Simulation summary

When Ga_{Si} (site 1 of 4) in PbSi2C3 in P3m1 (1 in 12) is calculated with PBEsol, the substitution energy is 1.2 eV.

When Ta6Al7 in R-3m is calculated with PET-OMat-S (machine-learned potential) (remark: without LO-TO splitting), the ω_max(Γ) is 509 cm^-1.

We ran r²SCAN+D3(BJ) on the (010) surface of Cu2CdGeSSe3 in Cm (8.0 Å film) and found that its ionization potential is 5.6 eV.

We ran PBEsol on SrAgCu2 in R3m and found that its N(E) within ~0.2 eV of EF is 0.390 states/eV per atom and its Fermi velocity averaged over the Fermi surface is 6.776 10⁵ m/s.